DFT results

crystal; symmetry; theory; remark; mixing energy relative to InAl3P2As2 and InAl3P2Sb2 in the Cm structure [meV atom⁻¹]
InAl3P2SbAs; Cm; HSE; doubtful: it includes the strain energy of another functional's geometry; 0.464